Relaxed structures from a DFT study of N on O's site near the interface of Al2O3 on GaN(0001)

They can include metastable forms and reference structures, such as a clean host or a free molecule. Learned potentials proposed many of the starting structures, and made any amorphous part.

A periodic cell (Al52Ga75H4N76O78, charge -1), relaxed in r2SCAN:
285
Lattice="11.4785 0 0 -0.4415 11.47 0 -0.3313 -0.3754 23.6772" pbc="T T T"
N 7.864 5.5 0.038
N 0.798 10.091 0.039
N 8.744 2.46 0.112
N 2.531 4.012 0.053
N 10.954 4.79 0.115
N 6.541 0.176 0.226
N 0.337 1.692 0.184
N 4.751 6.268 0.172
N 1.685 7.067 0.248
N 6.966 8.559 0.151
N 3.906 9.367 0.179
N 10.043 7.838 0.303
N 9.155 10.899 0.283
Ga 5.158 1.487 0.663
Ga 2.161 2.205 0.685
Ga 7.356 3.742 0.671
Ga 4.31 4.469 0.74
Ga 2.548 10.63 0.737
Ga 10.479 3.015 0.765
Ga 1.228 5.243 0.785
Ga 9.579 6.006 0.801
Ga 6.559 6.753 0.77
Ga 3.482 7.577 0.813
Ga 0.343 8.361 0.833
Ga 5.667 9.831 0.819
Ga 10.969 11.341 0.793
Ga 8.299 0.737 0.85
Ga 8.684 9.093 0.886
N 5.185 1.445 2.654
N 2.111 2.207 2.659
N 10.503 2.976 2.716
N 7.396 3.733 2.669
N 4.306 4.492 2.704
N 1.228 5.265 2.731
N 6.532 6.79 2.728
N 3.437 7.565 2.749
N 2.541 10.625 2.702
N 10.955 11.378 2.734
N 8.288 0.696 2.776
N 9.612 6.017 2.751
N 0.354 8.333 2.766
N 8.723 9.096 2.807
N 5.649 9.858 2.755
Ga 3.43 0.941 3.333
Ga 5.64 3.218 3.326
Ga 6.506 0.188 3.363
Ga 0.355 1.701 3.354
Ga 8.727 2.49 3.368
Ga 2.548 3.979 3.354
Ga 10.944 4.753 3.384
Ga 7.84 5.501 3.361
Ga 4.763 6.274 3.352
Ga 1.673 7.045 3.389
Ga 10.058 7.805 3.389
Ga 6.956 8.571 3.403
Ga 3.869 9.36 3.366
Ga 0.796 10.115 3.398
Ga 9.181 10.888 3.396
N 6.517 0.182 5.31
N 3.42 0.937 5.291
N 0.345 1.691 5.31
N 8.739 2.473 5.321
N 5.643 3.225 5.284
N 2.538 3.983 5.31
N 10.941 4.749 5.336
N 7.846 5.515 5.31
N 4.759 6.288 5.302
N 1.661 7.041 5.333
N 10.059 7.807 5.337
N 6.965 8.585 5.341
N 3.864 9.356 5.312
N 0.78 10.104 5.339
N 9.185 10.879 5.34
Ga 5.182 1.45 5.939
Ga 4.314 4.498 5.923
Ga 3.431 7.564 5.946
Ga 11.39 -0.086 5.994
Ga 8.292 0.682 5.954
Ga 2.101 2.201 5.971
Ga 10.508 2.962 5.977
Ga 7.403 3.738 5.957
Ga 1.224 5.26 5.987
Ga 9.606 6.023 5.969
Ga 6.528 6.793 5.953
Ga 0.342 8.319 5.989
Ga 8.742 9.09 5.977
Ga 5.632 9.866 5.953
Ga 2.541 10.628 5.967
N -0.078 -0.099 7.947
N 8.303 0.669 7.899
N 5.169 1.451 7.88
N 2.091 2.196 7.928
N 10.517 2.948 7.933
N 7.409 3.737 7.906
N 4.312 4.506 7.861
N 9.597 6.02 7.915
N 6.537 6.811 7.892
N 3.425 7.569 7.883
N 0.341 8.31 7.937
N 8.759 9.088 7.924
N 5.63 9.877 7.891
N 2.525 10.625 7.908
N 1.214 5.258 7.951
Ga 6.517 0.204 8.519
Ga 8.736 2.45 8.543
Ga 5.627 3.231 8.512
Ga 2.571 3.976 8.54
Ga 4.761 6.298 8.499
Ga 6.971 8.611 8.523
Ga 3.856 9.357 8.533
Ga 3.418 0.924 8.575
Ga 0.344 1.665 8.632
Ga 10.898 4.747 8.573
Ga 7.833 5.528 8.575
Ga 1.682 7.058 8.58
Ga 10.06 7.786 8.594
Ga 0.786 10.079 8.618
Ga 9.192 10.874 8.586
N 6.51 0.263 10.444
N 5.621 3.241 10.441
N 4.772 6.309 10.404
N 3.396 0.92 10.524
N 8.742 2.452 10.477
N 2.6 3.972 10.495
N 10.863 4.741 10.535
N 7.8 5.534 10.538
N 1.696 7.032 10.537
N 10.054 7.753 10.544
N 6.971 8.666 10.455
N 3.845 9.385 10.45
N 9.213 10.876 10.532
N 0.34 1.629 10.628
N 0.792 10.016 10.579
Ga 1.221 5.223 10.973
Ga 5.612 9.955 11.009
Ga 5.158 1.488 11.13
Ga 10.475 2.932 11.145
Ga 7.387 3.712 11.059
Ga 4.376 4.564 11.085
Ga 6.476 6.873 11.1
Ga 8.754 9.101 11.116
Ga 8.279 0.668 11.175
Ga 2.122 2.209 11.19
Ga 3.494 7.599 11.192
Ga 0.34 8.223 11.248
Ga 2.536 10.598 11.21
Ga 9.53 6.017 11.284
Ga -0.516 11.259 11.314
H 8.307 0.607 12.708
O 1.032 5.021 12.784
O 5.359 10.228 12.818
O 7.319 3.308 12.871
O 4.801 4.693 12.938
O 6.579 7.402 12.865
O 9.033 8.949 12.949
O 4.87 1.729 12.961
O 1.863 2.466 13.027
N 3.886 7.598 12.965
O 10.402 3 13.087
O 9.04 6.111 13.148
O 0.191 7.827 13.138
O -0.28 10.694 13.117
O 2.526 10.87 13.076
Al 8.124 7.637 13.704
Al 5.248 8.63 13.658
Al 5.608 3.206 13.755
Al 0.521 3.603 13.775
Al 8.735 2.906 13.904
Al 4.083 6.082 13.889
Al 0.9 6.384 13.897
Al 4.159 11.18 13.899
Al 10.547 9.171 14.085
Al 1.132 11.04 14.326
Al 2.816 2.354 14.534
O 2.442 6.019 14.686
O 8.7 1.334 14.777
O -0.228 5.266 14.845
Al 9.417 5.737 14.92
O 6.853 8.575 14.891
O 4.34 9.603 14.941
O 4.158 3.442 14.996
O 5.605 0.558 15.083
O 9.605 7.629 15.1
O 3.135 0.707 15.185
O 6.707 2.995 15.23
O 8.988 4.048 15.18
O 0.686 9.503 15.209
O 9.405 10.242 15.244
O 0.48 0.708 15.257
O 1.359 3.109 15.328
Al 10.19 0.493 15.399
O 4.805 6.496 15.489
Al 7.093 1.214 15.648
O 7.53 5.976 15.681
Al 7.899 9.629 15.945
Al 6.38 7.262 16.143
Al 7.474 4.254 16.284
Al 2.798 6.555 16.327
Al 4.564 0.912 16.532
Al 0.039 5.242 16.638
Al 4.155 9.303 16.617
O 7.255 11.101 16.596
Al 0.66 2.033 16.655
Al 4.358 3.996 16.689
O 0.944 6.757 16.711
O 10.356 1.577 16.805
O 2.769 8.268 16.762
Al 0.998 8.755 16.808
O 9.86 5.867 16.97
Al 9.564 7.627 17.017
O 7.949 8.298 17.113
O 6.217 1.514 17.268
O 3.84 2.4 17.307
O 5.939 4.514 17.379
O 3.185 5.185 17.42
O 5.366 8.175 17.372
O 10.766 8.847 17.425
O 0.192 3.713 17.515
O 4.036 10.836 17.507
O 8.537 3.871 17.766
Al 9.519 2.471 18.036
Al 7.15 0.372 18.114
O 1.546 1.414 18.12
O 1.549 9.766 18.428
Al 9.088 5.385 18.709
O 8.522 1.18 18.768
Al 3.313 2.326 18.986
O 9.667 7.202 19.041
Al 1.576 -0.067 19.126
Al 5.071 7.711 19.055
Al 10.313 9.339 19.07
Al 5.895 4.645 19.192
O -0.601 11.052 19.242
Al 2.919 5.344 19.331
O 5.94 10.796 19.296
Al 0.337 3.506 19.371
O 2.168 3.677 19.426
O 4.647 6.033 19.384
O 1.631 6.647 19.432
O 8.725 10.13 19.385
Al 4.122 10.663 19.391
O 10.585 2.233 19.456
O 10.702 4.966 19.509
O 3.752 8.829 19.477
O 3.4 0.594 19.608
Al 1.935 8.45 19.648
Al 9.907 0.521 19.681
O 4.832 3.27 19.691
O 7.54 5.205 19.711
Al -0.223 6.688 19.858
O 6.503 8.088 19.947
Al 7.153 9.666 19.859
O 0.093 8.519 20.097
O 1.582 -0.304 21.115
O 6.741 2.078 21.35
O 0.531 3.617 21.317
O 3.042 5.175 21.294
O 3.986 10.633 21.346
O 9.358 0.648 21.413
O 3.413 2.284 21.55
Al 5.248 2.94 21.549
O 5.805 4.783 21.537
O 2.032 8.63 21.476
O 8.96 3.857 21.583
Al 7.602 5.137 21.643
O 10.791 6.336 21.594
O 7.259 9.757 21.634
Al 3.153 0.457 21.665
O 8.024 6.924 21.735
Al 2.244 3.657 21.819
O 4.837 7.644 21.753
O 10.033 9.273 21.776
Al 0.474 9.586 21.766
Al 8.355 2.138 21.903
Al 10.608 4.525 21.9
Al 6.634 8.073 21.889
Al 4.478 5.903 21.988
Al 3.662 9 21.994
Al 8.774 10.489 22.139
Al 9.625 7.54 22.157
H -0.02 1.299 22.84
H 6.245 -0.228 22.882
H 1.351 6.723 22.905
N 3.088 0.514 23.644
N 5.264 2.868 23.645

A periodic cell (Al52Ga75H4N76O78, net moment 1 μB), relaxed in r2SCAN:
285
Lattice="11.4785 0 0 -0.4415 11.47 0 -0.3313 -0.3754 23.6772" pbc="T T T"
N 7.87 5.505 0.035
N 0.803 10.099 0.033
N 8.748 2.464 0.107
N 2.533 4.012 0.084
N 10.962 4.794 0.121
N 6.972 8.562 0.149
N 6.547 0.18 0.231
N 0.345 1.696 0.19
N 4.759 6.272 0.162
N 1.693 7.07 0.247
N 3.915 9.374 0.187
N 10.055 7.841 0.284
N 9.164 10.898 0.281
Ga 5.168 1.493 0.674
Ga 2.167 2.201 0.704
Ga 7.362 3.745 0.673
Ga 4.322 4.475 0.748
Ga 2.554 10.635 0.744
Ga 8.308 0.74 0.85
Ga 10.482 3.016 0.767
Ga 1.232 5.251 0.801
Ga 9.584 6.012 0.799
Ga 6.564 6.757 0.77
Ga 3.492 7.58 0.813
Ga 0.351 8.366 0.828
Ga 5.678 9.836 0.826
Ga 10.974 11.345 0.797
Ga 8.694 9.091 0.882
N 5.191 1.448 2.665
N 2.118 2.208 2.674
N 10.506 2.978 2.72
N 7.402 3.735 2.675
N 4.313 4.496 2.712
N 1.233 5.27 2.742
N 9.617 6.022 2.749
N 6.536 6.794 2.73
N 2.546 10.629 2.708
N 10.958 11.382 2.739
N 8.293 0.698 2.777
N 3.443 7.57 2.751
N 0.359 8.338 2.763
N 8.728 9.098 2.805
N 5.655 9.862 2.762
Ga 3.438 0.943 3.343
Ga 5.646 3.221 3.333
Ga 6.513 0.192 3.369
Ga 0.358 1.704 3.359
Ga 8.731 2.49 3.372
Ga 2.555 3.982 3.358
Ga 10.946 4.756 3.383
Ga 7.845 5.504 3.36
Ga 4.768 6.279 3.356
Ga 1.678 7.051 3.389
Ga 10.063 7.809 3.387
Ga 6.961 8.575 3.405
Ga 3.875 9.364 3.37
Ga 0.801 10.119 3.399
Ga 9.183 10.891 3.398
N 6.519 0.184 5.319
N 3.427 0.939 5.304
N 0.35 1.696 5.318
N 8.74 2.47 5.33
N 5.645 3.225 5.296
N 2.544 3.985 5.318
N 10.943 4.751 5.336
N 7.85 5.518 5.313
N 4.761 6.292 5.31
N 1.664 7.045 5.336
N 10.061 7.81 5.337
N 6.966 8.591 5.348
N 3.869 9.361 5.322
N 0.785 10.11 5.342
N 9.183 10.884 5.347
Ga 4.319 4.501 5.927
Ga 3.432 7.571 5.946
Ga 11.391 -0.082 5.99
Ga 8.286 0.682 5.97
Ga 5.189 1.449 5.953
Ga 2.107 2.203 5.974
Ga 10.509 2.965 5.977
Ga 7.407 3.739 5.956
Ga 1.226 5.261 5.98
Ga 9.612 6.025 5.965
Ga 6.532 6.798 5.95
Ga 0.343 8.324 5.981
Ga 8.745 9.093 5.975
Ga 5.636 9.874 5.966
Ga 2.546 10.632 5.974
N -0.08 -0.097 7.945
N 8.283 0.666 7.926
N 5.174 1.448 7.902
N 2.098 2.201 7.938
N 10.516 2.952 7.938
N 7.411 3.737 7.907
N 4.317 4.511 7.872
N 1.215 5.257 7.948
N 9.606 6.02 7.916
N 6.541 6.815 7.894
N 3.42 7.577 7.891
N 0.339 8.316 7.931
N 8.76 9.09 7.925
N 5.63 9.886 7.916
N 2.53 10.632 7.923
Ga 8.737 2.449 8.541
Ga 5.633 3.229 8.513
Ga 2.572 3.984 8.538
Ga 4.763 6.308 8.481
Ga 6.974 8.616 8.522
Ga 3.859 9.363 8.541
Ga 6.502 0.204 8.584
Ga 3.424 0.931 8.587
Ga 0.346 1.667 8.618
Ga 10.906 4.748 8.577
Ga 7.841 5.528 8.557
Ga 1.667 7.056 8.558
Ga 10.061 7.788 8.583
Ga 0.787 10.083 8.607
Ga 9.19 10.877 8.58
N 5.629 3.243 10.445
N 4.774 6.334 10.4
N 6.464 0.254 10.549
N 3.394 0.927 10.55
N 8.743 2.445 10.479
N 2.606 3.985 10.499
N 7.812 5.527 10.521
N 1.667 7.029 10.525
N 10.059 7.752 10.538
N 6.982 8.661 10.455
N 3.842 9.373 10.476
N 9.21 10.881 10.527
N 0.34 1.631 10.61
N 10.878 4.742 10.555
N 0.797 10.02 10.572
Ga 7.398 3.712 11.042
Ga 1.227 5.222 11.005
Ga 10.48 2.926 11.133
Ga 4.386 4.574 11.066
Ga 6.502 6.86 11.072
Ga 3.445 7.58 11.094
Ga 8.764 9.105 11.097
Ga 5.618 9.905 11.08
Ga 8.277 0.665 11.186
Ga 5.111 1.538 11.215
Ga 2.11 2.222 11.173
Ga 0.33 8.236 11.243
Ga 2.535 10.607 11.204
Ga 9.535 6.016 11.274
Ga -0.515 11.268 11.291
H 8.348 0.612 12.719
O 1.131 5.032 12.842
O 6.589 7.345 12.843
O 7.354 3.318 12.868
O 4.916 4.803 12.862
N 3.872 7.356 12.898
O 9.071 8.951 12.926
O 5.352 9.938 12.899
O 4.67 2.065 13.012
O 1.841 2.452 13.006
O 10.43 2.998 13.074
O 9.049 6.119 13.136
O -0.238 10.704 13.084
O 2.581 10.821 13.096
O 0.238 7.858 13.158
Al 5.678 3.37 13.714
Al 8.145 7.652 13.67
Al 0.552 3.578 13.786
Al 5.298 8.295 13.838
Al 8.782 2.885 13.869
Al 0.854 6.382 13.939
Al 4.183 10.806 13.953
Al 4.035 5.861 14.051
Al 10.576 9.199 14.064
Al 1.144 11.162 14.289
Al 2.969 2.433 14.402
O 8.661 1.335 14.76
O -0.276 5.239 14.837
O 2.399 6.221 14.822
O 4.085 3.866 14.947
Al 9.355 5.727 14.918
O 6.965 8.585 14.866
O 5.547 0.444 14.97
O 4.243 9.354 14.991
O 0.425 0.801 15.14
O 5.097 6.772 15.132
O 9.67 7.624 15.104
O 3.071 0.796 15.197
O 6.6 2.987 15.239
O 8.976 4.001 15.173
O 0.736 9.656 15.234
O 9.449 10.241 15.21
O 1.431 3.146 15.323
Al 10.159 0.496 15.37
Al 7.025 1.163 15.572
O 7.555 5.933 15.64
Al 7.969 9.62 15.937
Al 6.514 7.289 16.155
Al 7.469 4.219 16.287
Al 4.505 0.849 16.468
O 7.261 11.079 16.543
Al 0.677 1.989 16.589
Al -0.155 5.07 16.639
Al 2.39 6.514 16.56
Al 4.357 4.043 16.714
Al 4.074 9.149 16.691
O 10.367 1.435 16.835
O 2.573 8.235 16.885
Al 0.985 9.154 16.898
O 9.727 5.819 16.954
O 0.722 6.5 16.978
Al 9.648 7.61 17.026
O 7.988 8.259 17.088
O 6.154 1.424 17.184
O 3.851 2.421 17.212
O 5.941 4.563 17.375
O 5.343 8.062 17.37
O 10.777 8.928 17.43
O 3.979 10.767 17.444
O 0.012 3.549 17.487
O 3.235 5.251 17.45
O 8.515 3.812 17.767
Al 9.589 2.459 18.005
Al 7.163 0.364 18.061
O 1.561 1.407 18.085
O 1.569 9.889 18.484
O 8.511 1.191 18.735
Al 9.07 5.36 18.69
Al 3.296 2.333 18.899
O 9.716 7.228 18.991
Al 5.082 7.69 19.083
Al 10.283 9.324 19.114
Al 1.546 0.008 19.207
Al 5.901 4.649 19.207
O 5.916 10.806 19.244
O 2.142 3.683 19.337
O -0.617 11.043 19.304
Al 0.322 3.482 19.377
O 10.722 4.966 19.432
Al 2.941 5.327 19.389
O 4.662 6.025 19.448
O 3.758 8.834 19.422
O 8.692 10.134 19.356
Al 4.099 10.677 19.354
O 10.581 2.205 19.492
O 1.696 6.656 19.483
O 3.413 0.635 19.587
Al 1.954 8.464 19.649
Al 9.87 0.515 19.675
O 4.804 3.282 19.651
O 7.55 5.213 19.704
Al -0.178 6.675 19.801
O 6.514 8.107 19.945
Al 7.122 9.701 19.868
O 0.125 8.517 20.07
O 1.592 -0.255 21.135
O 6.738 2.095 21.334
O 0.547 3.633 21.307
O 3.054 5.135 21.308
O 3.986 10.642 21.321
O 9.329 0.642 21.407
Al 5.241 2.944 21.543
O 5.816 4.775 21.523
O 10.793 6.324 21.545
O 2.048 8.675 21.469
O 3.421 2.297 21.57
O 8.974 3.864 21.578
Al 7.614 5.139 21.648
O 7.249 9.773 21.638
Al 3.177 0.477 21.681
O 8.031 6.929 21.725
O 4.837 7.656 21.741
O 10.037 9.275 21.735
Al 0.486 9.611 21.762
Al 8.352 2.142 21.896
Al 2.244 3.645 21.873
Al 10.619 4.527 21.916
Al 6.642 8.08 21.89
Al 4.489 5.905 21.974
Al 3.674 9.021 22.01
Al 9.642 7.534 22.134
Al 8.774 10.49 22.14
H -0.006 1.3 22.846
H 6.252 -0.223 22.887
H 1.358 6.718 22.904
N 5.271 2.873 23.65
N 3.101 0.519 23.655

A periodic cell (Al52Ga75H4N76O78, net moment 1 μB), relaxed in r2SCAN:
285
Lattice="11.4785 0 0 -0.4415 11.47 0 -0.3313 -0.3754 23.6772" pbc="T T T"
N 7.858 5.5 0.04
N 0.79 10.093 0.032
N 8.735 2.458 0.105
N 2.522 4.001 0.094
N 10.949 4.792 0.114
N 6.537 0.175 0.232
N 0.333 1.69 0.189
N 4.75 6.266 0.162
N 1.684 7.064 0.247
N 6.962 8.556 0.15
N 3.905 9.368 0.192
N 10.045 7.836 0.28
N 9.152 10.888 0.282
Ga 5.158 1.487 0.677
Ga 2.156 2.191 0.708
Ga 7.352 3.74 0.673
Ga 4.312 4.471 0.75
Ga 2.541 10.628 0.744
Ga 8.298 0.734 0.848
Ga 10.47 3.015 0.758
Ga 1.218 5.245 0.796
Ga 9.574 6.008 0.795
Ga 6.553 6.753 0.771
Ga 3.482 7.573 0.811
Ga 0.34 8.36 0.824
Ga 5.67 9.831 0.827
Ga 10.962 11.341 0.793
Ga 8.684 9.082 0.88
N 5.183 1.447 2.668
N 2.11 2.205 2.676
N 10.498 2.977 2.714
N 7.394 3.733 2.676
N 4.306 4.495 2.714
N 1.224 5.268 2.74
N 9.608 6.021 2.748
N 6.528 6.792 2.732
N 2.538 10.628 2.709
N 10.95 11.381 2.737
N 8.285 0.697 2.776
N 3.435 7.567 2.752
N 0.351 8.337 2.762
N 8.72 9.095 2.805
N 5.647 9.861 2.764
Ga 3.431 0.942 3.344
Ga 5.638 3.22 3.335
Ga 6.505 0.191 3.369
Ga 0.35 1.704 3.355
Ga 8.725 2.489 3.368
Ga 2.547 3.981 3.356
Ga 10.937 4.754 3.379
Ga 7.838 5.504 3.358
Ga 4.76 6.277 3.355
Ga 1.67 7.049 3.386
Ga 10.055 7.807 3.383
Ga 6.954 8.572 3.405
Ga 3.867 9.362 3.368
Ga 0.792 10.119 3.396
Ga 9.176 10.889 3.394
N 6.514 0.187 5.321
N 3.423 0.945 5.304
N 0.346 1.701 5.314
N 8.738 2.473 5.327
N 5.641 3.229 5.3
N 2.54 3.988 5.316
N 10.937 4.752 5.333
N 7.844 5.521 5.314
N 4.756 6.295 5.311
N 1.659 7.048 5.336
N 10.056 7.812 5.333
N 6.961 8.591 5.349
N 3.863 9.364 5.322
N 0.78 10.117 5.341
N 9.18 10.887 5.344
Ga 4.312 4.506 5.928
Ga 3.429 7.573 5.942
Ga 11.385 -0.073 5.987
Ga 8.283 0.685 5.964
Ga 5.183 1.452 5.955
Ga 2.102 2.208 5.974
Ga 10.507 2.968 5.977
Ga 7.406 3.741 5.952
Ga 1.22 5.261 5.974
Ga 9.608 6.027 5.96
Ga 6.525 6.798 5.952
Ga 0.337 8.331 5.971
Ga 8.741 9.097 5.969
Ga 5.63 9.875 5.961
Ga 2.542 10.639 5.97
N -0.083 -0.077 7.943
N 8.284 0.671 7.921
N 5.172 1.456 7.906
N 2.096 2.212 7.938
N 10.52 2.958 7.94
N 7.417 3.742 7.904
N 4.313 4.522 7.878
N 1.212 5.26 7.941
N 9.606 6.025 7.911
N 6.533 6.817 7.902
N 3.419 7.583 7.891
N 0.333 8.332 7.921
N 8.756 9.097 7.92
N 5.626 9.886 7.913
N 2.531 10.647 7.921
Ga 8.743 2.452 8.54
Ga 5.636 3.241 8.506
Ga 2.569 3.991 8.547
Ga 4.755 6.314 8.492
Ga 1.657 7.062 8.532
Ga 6.974 8.62 8.517
Ga 3.852 9.373 8.53
Ga 6.505 0.205 8.569
Ga 3.417 0.949 8.596
Ga 0.352 1.682 8.636
Ga 10.905 4.754 8.577
Ga 7.843 5.532 8.553
Ga 10.057 7.794 8.572
Ga 0.784 10.104 8.591
Ga 9.191 10.884 8.576
N 5.641 3.263 10.432
N 4.763 6.35 10.434
N 6.476 0.239 10.53
N 8.757 2.447 10.477
N 2.605 4.003 10.509
N 7.819 5.537 10.516
N 1.653 7.047 10.487
N 10.057 7.761 10.525
N 6.987 8.66 10.453
N 3.835 9.388 10.477
N 0.796 10.059 10.549
N 9.215 10.886 10.523
N 3.391 0.957 10.56
N 0.359 1.653 10.636
N 10.881 4.75 10.555
Ga 7.413 3.719 11.029
Ga 1.218 5.237 11.002
Ga 4.385 4.571 11.08
Ga 6.513 6.863 11.071
Ga 3.43 7.61 11.061
Ga 8.77 9.111 11.096
Ga 5.624 9.9 11.061
Ga 8.282 0.668 11.176
Ga 5.143 1.535 11.181
Ga 2.121 2.258 11.25
Ga 10.492 2.94 11.156
Ga 0.324 8.284 11.183
Ga 2.525 10.64 11.198
Ga -0.074 -0.174 11.293
Ga 9.547 6.024 11.279
H 8.328 0.592 12.71
O 6.567 7.346 12.845
O 7.388 3.328 12.853
O 4.904 4.773 12.889
O 1.171 5.206 12.857
N 3.407 7.182 12.925
O 9.083 8.927 12.921
O 5.278 9.832 12.876
O 4.817 1.979 12.958
O 1.854 2.62 13.075
O 10.442 3.06 13.075
O 9.035 6.107 13.121
O 0.363 8.006 13.099
O -0.256 10.753 13.09
O 2.559 10.833 13.097
Al 1.573 6.785 13.556
Al 5.723 3.314 13.66
Al 8.156 7.629 13.684
Al 8.806 2.883 13.854
Al 0.499 3.819 13.882
Al 5.338 8.266 13.88
Al 4.16 10.771 13.933
Al 10.594 9.203 14.048
Al 4.043 5.739 14.17
Al 1.126 11.199 14.297
Al 2.816 2.517 14.575
O 8.643 1.327 14.739
O -0.347 5.088 14.9
Al 9.395 5.687 14.893
O 6.962 8.598 14.867
O 5.529 0.363 14.979
O 4.019 3.914 14.996
O 2.421 6.156 14.986
O 4.17 9.286 14.957
O 5.121 6.806 15.054
O 9.663 7.606 15.092
O 0.4 0.817 15.16
O 3.035 0.836 15.207
O 6.531 2.963 15.238
O 8.891 3.981 15.168
O 0.749 9.69 15.243
O 9.452 10.229 15.197
Al 10.133 0.487 15.367
O 1.358 3.181 15.434
Al 6.997 1.146 15.556
O 7.527 5.931 15.625
Al 7.98 9.617 15.943
Al 6.527 7.29 16.163
Al 7.441 4.212 16.278
Al 4.482 0.82 16.46
O 7.269 11.079 16.537
Al 0.602 1.965 16.635
Al -0.217 4.99 16.648
Al 2.273 6.448 16.693
Al 4.009 9.091 16.677
Al 4.341 4.026 16.765
O 10.314 1.368 16.868
O 2.489 8.194 16.91
Al 0.962 9.209 16.917
O 9.671 5.791 16.969
Al 9.644 7.578 17.016
O 7.98 8.247 17.083
O 6.121 1.392 17.172
O 3.823 2.398 17.212
O 0.647 6.357 17.198
O 5.3 8.016 17.35
O 5.924 4.565 17.385
O 10.766 8.912 17.423
O 3.937 10.723 17.413
O -0.113 3.482 17.547
O 3.231 5.225 17.524
O 8.472 3.784 17.776
Al 9.577 2.451 18.026
Al 7.149 0.355 18.055
O 1.525 1.393 18.106
O 1.562 9.898 18.502
Al 9.041 5.336 18.692
O 8.477 1.184 18.758
Al 3.256 2.315 18.901
O 9.707 7.228 18.993
Al 5.064 7.672 19.081
Al 10.252 9.279 19.118
Al 1.512 -0.001 19.234
Al 5.887 4.642 19.223
O 5.886 10.787 19.22
O 8.663 10.114 19.344
Al 4.069 10.658 19.334
O -0.644 11.006 19.319
Al 0.28 3.45 19.418
O 2.102 3.657 19.357
Al 2.938 5.291 19.433
O 3.741 8.818 19.41
O 10.551 2.165 19.535
O 10.673 4.934 19.486
O 4.657 6.016 19.49
O 1.72 6.639 19.542
O 3.399 0.622 19.583
O 4.768 3.284 19.647
Al 9.839 0.483 19.677
O 7.532 5.208 19.714
Al 1.943 8.448 19.66
Al -0.173 6.649 19.77
O 6.496 8.097 19.937
Al 7.093 9.696 19.866
O 0.121 8.497 20.06
O 1.574 -0.254 21.145
O 6.715 2.081 21.334
O 0.528 3.608 21.331
O 3.052 5.1 21.331
O 3.974 10.629 21.315
O 9.299 0.618 21.412
Al 5.222 2.933 21.549
O 5.807 4.756 21.531
O 10.795 6.325 21.542
O 2.037 8.681 21.476
O 3.409 2.279 21.576
O 8.951 3.853 21.586
O 7.228 9.763 21.636
Al 3.169 0.462 21.683
Al 7.601 5.129 21.654
O 8.02 6.921 21.726
O 4.825 7.651 21.747
O 10.023 9.265 21.724
Al 0.469 9.604 21.759
Al 8.333 2.128 21.889
Al 2.227 3.62 21.887
Al 10.6 4.529 21.899
Al 6.63 8.07 21.889
Al 4.483 5.895 21.972
Al 3.664 9.016 22.016
Al 9.636 7.522 22.125
Al 8.755 10.473 22.142
H -0.014 1.296 22.844
H 6.24 -0.228 22.888
H 1.345 6.712 22.903
N 3.091 0.509 23.658
N 5.259 2.866 23.655
